Computed values

When neutral carbon at an interstitial site (C(i)) in La2Rh3PtP4 (C222) (30-site supercell) is calculated with rev-vdW-DF2, the near-Fermi-level density of states (DOS, window half-width ≈ 0.4 eV) is 0.386 states/eV per atom.
We ran DFT-HSE06 on a (010)-oriented surface of Ti5WGe2Si2 (Cmmm) (8.7 Å thick film) and found that its computed energy gap is 0.00 eV.
When a (100)-oriented surface of BaSrRu2O6 (I-42m) (11.1 Å thick film) is calculated with DFT-HSE06 (remark: doubtful), the ionisation energy is 4.92 eV.
We ran MACE-MPA-0 (machine-learned potential) on tantalum at the yttrium position (TaY) (11-fold site) in Y6NiSb2 (P-62m) (1-in-18 replacement) and found that its substitutional energy is 2.22 eV.